First-principles data

compound, symmetry, lab value, functional, remark, E_f [eV atom⁻¹]
CsCl-type CuZr, -, -, RPBE, -, -0.08
B2 TiAl, "Pm3̄m, #221", "TiAl (δ): formation enthalpy = -73.9 kJ/mol, or -0.383 eV/atom", TPSS, doubtful: it includes the strain energy of another functional's geometry, -0.29